tetragonal AlCuSe4Zn2 [#121] / GW (G0W0@r2SCAN) / Z_VBM 0.73 / spectral weight of the quasiparticle peak at the CBM 0.81